Calculated properties

DFT-r2SCAN predicts that ThCr2Si2-type BaPd2As2 [I4/mmm] (pressurized to 3 GPa) has a density of states within about 0.2 eV of the Fermi level of 0.415 states/eV per atom.